First-principles data

| formula | case | method | remark | S 2p3/2 chemical shift from sulfur bonded to 4 F in the free SF$_{4}$ molecule, vacuum-referenced by adding the adsorbate-free surface's work function [eV] |
|---|---|---|---|---|
| Ir(111), with a quarter layer of O in fcc hollows (2×2) | S atom (in F2S; bonded to 2 F, and to O and Ir of the surface) of reacted SF4 (split into F2OS (with O from the slab, on Ir) and 2 × F (on Ir)), coverage 0.98 per nm² | RPBE ΔSCF on r²SCAN+rVV10 geometries | not checked against measurements; other products may be lower | -4.23 |